DFT results

1. (010) Ag3GeS4 surface in Pmn2_1, orthorhombic, 13.6 Å slab: PET-MAD-S 1.6 (machine-learned potential) surface formation energy 0.18 J/m²
2. YCu4 in I4/mmm, (001) surface, 8.9 Å film: r2SCAN meta-GGA surface formation energy 1.25 J/m²
3. (10-10) ordered Ta1.5Nb1.5Pt surface in R32, rhombohedral, 8.4 Å slab: r2SCAN meta-GGA surface formation energy 2.68 J/m²
4. (001) Ti5O2 surface in C2/c, monoclinic, 8.0 Å slab: r2SCAN meta-GGA surface formation energy 2.22 J/m²
5. (110) Mg3Y4Ru2 surface in P2/m, monoclinic, 10.2 Å slab: AM05 (remark: doubtful: it includes the strain energy of another functional's geometry) surface formation energy 1.33 J/m²
6. (10-11) AlB2-type MgB2 surface, 8.5 Å slab: r2SCAN meta-GGA surface formation energy 1.94 J/m²
7. (001) CsVSe2 surface in C2/c, monoclinic, 10.6 Å slab: r2SCAN+rVV10 (remark: doubtful: it includes the strain energy of another functional's geometry) surface formation energy 0.55 J/m²
8. Mg2CdZn2S5 in I-4m2, (100) surface, 7.8 Å film: N12 (remark: doubtful: it includes the strain energy of another functional's geometry) surface formation energy 0.43 J/m²
9. PdNiCu2 in R-3m, (10-10) surface, 6.0 Å film: WC (remark: doubtful: it includes the strain energy of another functional's geometry) surface formation energy 2.26 J/m²
10. (110) Ba2LuWO6 surface in Fm-3m, cubic, 8.8 Å slab: PET-OMat-S (machine-learned potential) surface formation energy 1.08 J/m²
11. SrNbO3 in Pnma, (100) surface, 11.3 Å film: GGA-PBEsol surface formation energy 1.40 J/m²
12. (001) LiUN2 surface in I4_1/amd, tetragonal, 11.0 Å slab: PET-OMat-S (machine-learned potential) surface formation energy 0.65 J/m²